Crystal, Space group, Case, Method, Result
NaICl2, C2/c, -, PBEsol, formation energy -1.1 eV/atom
ordered In0.5Al0.5Sb, P-4m2, +1% biaxial strain in the (001) plane, r2SCAN, volume 33 Å³/atom